{"compound": "Sr2Sc2Si2PN5", "space_group": "P1", "method": "MACE-MPA-0+D3(BJ) (machine-learned potential)", "formation energy [eV/atom]": -1.31}